RPBE//rev-vdW-DF2 gives the reaction C₂H₄* + O* → CH₂CH* + OH* on the Mo(321) surface (remark: not checked against measurements) a reaction energy with each species adsorbed separately of 0.16 eV.
rev-vdW-DF2 gives the reaction Mo((CH3)3CNH)(NH)* → Mo((CH3)3CNH2)N* on Mo/N-terminated β-Mo2N(001) (remark: this method puts whole depositions too far uphill) a reaction energy with each species adsorbed separately of 0.77 eV.
rev-vdW-DF2 gives the reaction SiF2* → SiF* + F* on Si-terminated C54-TiSi2(111) precovered with 17.6 Si per nm² (1.36 nm² cell) (remark: not checked against measurements; the surface itself rearranges; the layer rearranges into a lower form than its reference; the layer has a lower arrangement that the search missed; the search may have missed a lower arrangement of the layer) a reaction energy with each species adsorbed separately of 0.28 eV.
optB88-vdW//r²SCAN+rVV10 predicts that the reaction Mo(cht)(CO)3 → C10H7MoO3* + H* (by C-H scission; Mo(cht)(CO)3 = tricarbonyl(cycloheptatriene)molybdenum) at a full inhibitor layer of 3-hexyne (bound by hexyne → C6H9* + ½ H2; 3.4 per nm²) on pristine W(110) (1.48 nm² cell) (remark: not checked against measurements) has a final-state energy with products adsorbed, relative to reactants at infinite separation of 2.02 eV.
r²SCAN+rVV10 predicts that the etch step (*O)2Si(CH3)2 + HCl(g) → (*O)SiCl(CH3)2 + *OH (HCl breaking the Si-O back bond) on a-SiO₂ with a surface Si-CH₃ concentration of 4.1 × 10¹⁴ cm⁻² (at the Si that starts bonded to O at 1.64, O at 1.65, C at 1.84 and C at 1.85 Å, whose 1.65 Å bond breaks, 1.45 nm² cell) (remark: not checked against measurements; may include the release of crowding strain; one patch of a glass that a learned potential made; one site of one small amorphous model) has a reaction energy from separated reactants to product of 0.37 eV.
rev-vdW-DF2//r²SCAN+rVV10 gives the reaction RuO4 → RuO3* + O* at a full inhibitor layer of methanethiol (bound by MeSH → CH3S* + ½ H2; 6.1 per nm²), less one molecule per cell, on pristine Cu(111) (1.48 nm² cell) (remark: not checked against measurements; the inhibitors move aside, over an unknown barrier) a final-state energy with products adsorbed, relative to reactants at infinite separation of -1.38 eV.
r²SCAN+rVV10//rev-vdW-DF2 predicts that the dissociation step Al(CH₃)(a) → Al(a) + CH₃(a) on ruthenium (101̄5) (remark: this method puts whole depositions too far uphill) has a reaction energy with each species adsorbed separately of -0.42 eV.
r²SCAN on r²SCAN+rVV10 geometries gives the reaction Si-H + HF → Si-F + H2 of one molecule with one Si-H bond in silicon-rich hydrogenated amorphous silicon nitride (SiN:H) with 13% H (modelled as Si52N56H16) (at one 1.48 Å bond picked as typical, with the attacked Si bonded to 1 H and 3 N, and the leaving H to 1 Si) (remark: the same calculation in r2SCAN+rVV10 missed its lab check on reaction energies; the glass is a bond-switching model) a ΔE_r (free gas + empty glass → reacted glass + free gaseous byproduct, < 0 if favorable) of -1.47 eV.
RPBE//rev-vdW-DF2 gives the reaction SiCl2CH2CHCH2* → SiClCH2CHCH2* + Cl* on Ni/Si-terminated NiSi(111) (remark: not checked against measurements; the surface itself rearranges) a reaction energy with each species adsorbed separately of -0.58 eV.
rev-vdW-DF2//r²SCAN+rVV10 gives the reaction SiH2Cl* → SiH2* + Cl* (decomposition of an adsorbed fragment; the group's Cl moves to a surface Si atom that is three or more bonds from its site, and its Si atom bonds to a surface Ge atom that is two bonds from its site) at the two atoms of one dimer (Si-SiH2Cl and Si-Cl) on Si₀.₅Ge₀.₅(001)-(2×1) at the Si in-plane lattice parameter (ε = −2.0%), otherwise clean (2.36 nm² cell) (remark: not checked against measurements; a state with two lone dangling bonds may have a lower, spin-polarized form; one random arrangement of the alloy; the reference surface relaxed to a lower form) an energy of reaction of 0.21 eV.
rev-vdW-DF2 predicts that the reaction O2* → 2 O* on Si-terminated tetragonal MoSi2(112) precovered with 7.3 O per nm² (1.24 nm² cell) (remark: not checked against measurements; the surface itself rearranges; the layer rearranges into a lower form than its reference; an adsorbed state may be short-lived; it may split as it lands; the layer has a lower arrangement that the search missed; may include a further rebuilding of the surface) has a reaction energy with each species adsorbed separately of -5.70 eV.
optB88-vdW//rev-vdW-DF2 predicts that the decomposition of surface-bound CH₃CO to surface-bound CH₃C and oxygen adatom on Ir(111) (remark: not checked against measurements) has a reaction energy with each species adsorbed separately of -0.13 eV.